First-principles data

CO$_2$ (carbon dioxide) [Pbcn] by MACE-MPA-0+D3(BJ) (machine-learned potential) => relative energy E$_{rel}$ (reference: P42/mnm structure) 2.53 meV atom⁻¹
CSe2 [Pbcn] by PBEsol+D3 (remark: doubtful: it includes the strain energy of another functional's geometry) => relative energy E$_{rel}$ (reference: P42/mnm structure) -19.14 meV atom⁻¹